HSE06 run on 4H-SiC [P63mc], Mo on C's site, 4H polytype, hexagonal (h) C site, charge +2, Mo relaxed off the site, like an interstitial beside a vacancy (remark: from a small supercell, whose images affect the defect strongly) finished: distance r(Mo–C) to the 3rd–4th nearest C (counting atoms neighbouring Mo or its initial position) = 2.38 Å, Mo–C bond-stretching force constant (3rd to 4th closest C atoms among the neighbours of Mo and of its original site) = 4.7 eV/Å², Mo–Si distance (4th to 5th nearest Si among the neighbors of Mo and of its initial site) = 2.43 Å, stretching constant k(Mo–Si) for the 4th–5th nearest Si among atoms neighboring Mo or its starting site = 8.5 eV/Å², molybdenum–silicon separation for the 6th closest Si in the combined coordination environment of Mo and its unrelaxed site = 3.33 Å, Mo–Si stretching force constant for the 6th nearest Si among the neighbors of Mo and of its initial site = -2.8 eV/Å²
r²SCAN run on cubic diamond (carbon), Mo substitutional, defect charge +1, spin magnetic moment 1 μ_B (remark: rough, as its electronic state depends on the k-points) finished: interatomic separation r(Mo-C) for the 3 C atoms closest to Mo = 1.85 Å, spring constant along the Mo–C axis for each of the 3 nearest C atoms = 31.7 eV/Å², distance between Mo and its 4th closest C neighbour = 1.87 Å, k_stretch(Mo–C) for the 4th nearest C = 30.1 eV/Å²